Simulation summary

Formula & Symmetry & Functional & Density [g/cm³] & Energy above competing phases [meV/atom] & Cohesive energy [eV/atom] & States at Fermi level [per eV per atom] \\
\hline
Tc4W & I4/m & DFT (r2SCAN) & 13.05 & 118 & 6.48 & 0.92 \\